When Cu2ZnSiSTe3 (Cm) is calculated with DD-r2SCANH, the computed widest gap near the Fermi level is 1.113 eV and the computed gap between filled and empty levels is 1.113 eV.
We ran HSE06 on a (110)-oriented surface of PdRu4Si5 (P4/mmm) (6.2 Å film) and found that its computed band gap is 0.00 eV.
When Nb6Si3S3TeSe2 (P31m) is calculated with rev-vdW-DF2, the formation energy is -0.63 eV per atom.
We ran HSEsol on ZnHg2S3 (Cmc21) and found that its computed smallest direct gap is 1.139 eV and its hole mass (harmonic mean over directions) is 0.266 m_e.